ZnH₂Se₂O₈ (P2₁/c)
functional: r²SCAN
maximum phonon wavenumber: 3160 cm^-1
highest zone-centre LO frequency: 3160 cm^-1
⟨ωph⟩: 584 cm^-1
TD derived from the average phonon frequency: 1121 K
maximum phonon gap width Δω_max: 1743 cm^-1
zero-point energy: 108.7 meV/atom

Pd₃CaBa₂O₆ (Fmmm)
functional: r²SCAN
maximum phonon wavenumber: 594 cm^-1
highest zone-centre LO frequency: 591 cm^-1
⟨ωph⟩: 284 cm^-1
TD derived from the average phonon frequency: 545 K
maximum phonon gap width Δω_max: 19 cm^-1
zero-point energy: 52.8 meV/atom